First-principles data

Compound	Space group	Method	Result
Gd3UO7	P-1	r²SCAN+U shifted to the HSE06 gap	index of refraction at 589 nm almost perpendicular to the ab-plane 2.04; refractive index for 589 nm light polarised at an angle of 27° to the b-axis 2.09; n(589 nm) at 18° from the a axis 2.13
LaPtAu	C2/m	r2SCAN	elastic constant C46 -1.8 GPa
monoclinic Na4HgSe3	Cc, #9	r²SCAN+rVV10	average volume per atom 27.9 A^3/atom
cubic Yb4Os7Ge6	Im-3m, #229	r2SCAN	N_5d(EF) of Yb in states/(eV·Yb atom) 0.26; N_4f(EF) of Yb in states/(eV·Yb atom) 0.87; N_5d(EF) of Os in states/(eV·Os atom) 0.93; N_4s(EF) of Ge in states/(eV·Ge atom) 0.011; N_4p(EF) of Ge in states/(eV·Ge atom) 0.24
rhombohedral K2Hg(SeO3)2	R-3m, #166	r2SCAN	heat of formation -1.21 eV atom⁻¹
tetragonal WNiIr2	I4/mmm, #139	r2SCAN	μ_0M_s 0.051 T; spin polarization ratio at the Fermi level -14 %
tetragonal TiTaCu2Ge4	P4mm, #99	r2SCAN	average volume per atom 14.9 A^3/atom
triclinic KNaCuSi4O10	P-1, #2	r2SCAN	net spin moment 0.06 μB per atom